Computed values

At the r2SCAN level, Mo4SiB (P4/mcc) shows an ωp of 4.84 eV, an rms Fermi velocity ⟨v_F²⟩^(1/2) of 4.20 ×10⁵ m/s, an electrical resistivity times electron MFP of 9.43 ×10⁻¹⁶ Ω m², a minimum plasma frequency of 3.92 eV, a largest principal plasma frequency of 6.29 eV and a product of bulk resistivity and mean free path (ρ0λ) along the optimal axis of 5.78 ×10⁻¹⁶ Ω m².

At the r2SCAN level, tetragonal AgIn4 (I4/m, No. 87) shows an ωp of 8.79 eV, an rms Fermi velocity ⟨v_F²⟩^(1/2) of 13.0 ×10⁵ m/s, an electrical resistivity times electron MFP of 8.62 ×10⁻¹⁶ Ω m², a minimum plasma frequency of 8.56 eV, a largest principal plasma frequency of 9.23 eV and a product of bulk resistivity and mean free path (ρ0λ) along the optimal axis of 7.90 ×10⁻¹⁶ Ω m².

At the r2SCAN level, tetragonal LaMn4Al8 (I4/mmm, No. 139) shows an ωp of 2.57 eV, an rms Fermi velocity ⟨v_F²⟩^(1/2) of 3.52 ×10⁵ m/s, an electrical resistivity times electron MFP of 27.6 ×10⁻¹⁶ Ω m², a minimum plasma frequency of 2.42 eV, a largest principal plasma frequency of 2.86 eV and a product of bulk resistivity and mean free path (ρ0λ) along the optimal axis of 21.3 ×10⁻¹⁶ Ω m².

According to r2SCAN, hexagonal Mg15In (P-6m2, No. 187) has an ωp of 5.90 eV, an rms Fermi velocity ⟨v_F²⟩^(1/2) of 9.04 ×10⁵ m/s, an electrical resistivity times electron MFP of 13.6 ×10⁻¹⁶ Ω m², a minimum plasma frequency of 5.86 eV, a largest principal plasma frequency of 5.92 eV and a product of bulk resistivity and mean free path (ρ0λ) along the optimal axis of 13.4 ×10⁻¹⁶ Ω m².

According to r2SCAN, LaY2In2 (P4/mbm) has an ωp of 2.52 eV, an rms Fermi velocity ⟨v_F²⟩^(1/2) of 2.97 ×10⁵ m/s, an electrical resistivity times electron MFP of 24.6 ×10⁻¹⁶ Ω m², a minimum plasma frequency of 2.10 eV, a largest principal plasma frequency of 3.21 eV and a product of bulk resistivity and mean free path (ρ0λ) along the optimal axis of 16.3 ×10⁻¹⁶ Ω m².

According to r2SCAN, cubic BaMg13 (Fm-3c, No. 226) has an ωp of 2.83 eV, an rms Fermi velocity ⟨v_F²⟩^(1/2) of 4.83 ×10⁵ m/s and an electrical resistivity times electron MFP of 33.1 ×10⁻¹⁶ Ω m².

According to r2SCAN, cubic Nb6VRh (Pm-3, No. 200) has an ωp of 3.94 eV, an rms Fermi velocity ⟨v_F²⟩^(1/2) of 3.15 ×10⁵ m/s, an electrical resistivity times electron MFP of 10.8 ×10⁻¹⁶ Ω m² and a degree of spin polarization of the current of 16 %.

At the r2SCAN level, PuIr2Si2 (P4/nmm) shows an ωp of 2.45 eV, an rms Fermi velocity ⟨v_F²⟩^(1/2) of 2.21 ×10⁵ m/s, an electrical resistivity times electron MFP of 19.9 ×10⁻¹⁶ Ω m², a minimum plasma frequency of 1.71 eV, a largest principal plasma frequency of 2.74 eV and a product of bulk resistivity and mean free path (ρ0λ) along the optimal axis of 16.2 ×10⁻¹⁶ Ω m².